We ran r2SCAN+rVV10 on Ba5Au4Te3 in P-3m1 and found that its total magnetic moment per atom is 0.00 μB/atom.

When Hf$_{3}$PdPt$_{2}$Sn$_{3}$ in P3m1 (temperature: 300) is calculated with PET-OMAD, anharmonic (SCPH), static frequency at 300 K, on a structure that the potential relaxed and DFT didn't, the static ω(Γ) of the lowest optical branch at T = 300 K (SCPH, MLIP) is 58 1/cm.

When MgGa$_{2}$Br$_{8}$ in P$\bar{3}$ is calculated with r2SCAN+rVV10, the maximum zone-center phonon frequency without the nonanalytic correction is 319 1/cm, the position of the strongest Raman peak is 203 1/cm, the Raman scattering efficiency of the strongest peak above 50 cm⁻¹ is 299.0 10⁻⁹ per cm and steradian, the total Raman efficiency S$_{tot}$ for shifts above 50 cm⁻¹ without LO lines is 1043.7 10⁻⁹ per cm and steradian and the area fraction of the most intense Raman band among all bands above 50 cm⁻¹ (excluding longitudinal modes) is 29 %.

We ran r²SCAN on C15 CeOs$_{2}$ and found that its formation energy per atom is -0.23 eV/atom.

When TiGe$_{2}$O$_{6}$ in Cmmm (temperature: 300, grain: 20) is calculated with Boltzmann equation in r2SCAN, the r2SCAN BTE lattice thermal conductivity at 300 K, averaged over x, y and z is 20.52 W/mK, the mean fractional phonon linewidth at T = 300 K from r²SCAN Boltzmann transport calculations is 1.8 %, the off-diagonal share of the lattice thermal conductivity at 300 K from r2SCAN Boltzmann transport is 5 % and the κ$_{L}$ (r2SCAN, T = 300 K, grain size 20 nm) is 8.3 W/mK.

When LiRaP in P6$_{3}$/mmc is calculated with r²SCAN, the formation energy per atom is -0.99 eV/atom.

When KHfTiN$_{3}$ in I4mm is calculated with r2SCAN, averaged at 300 K, the mean hole effective mass m$_{h}$* is 0.62 m0.

When CaPt2ZnH in P4/mmm is calculated with r²SCAN, the total magnetic moment per atom is 0.00 μB/atom.